hexagonal plutonium trifluoride (PuF3) (P63/mmc) (+1.6% uniaxial strain along [11-20]) was studied in HSE06, where its magnetic moment equals 1.2 μB per atom.
tetragonal CrPd5Cu2 (I4/mmm) was studied in AM05 (remark: not the ground state), where its magnetic moment equals 0.3 μB per atom.